DFT results

GGA-PBEsol predicts that Rb6In5GeAs6 (space group C2/m) (two dopants in close proximity) (remark: doubtful) has an energy of the pair relative to the two isolated defects of -0.126 eV. HSE06 hybrid DFT gives Ru2Zn11In (space group P1) (close pair) (remark: doubtful: it includes the strain energy of another functional's geometry) an energy of the pair relative to the two isolated defects of 0.053 eV.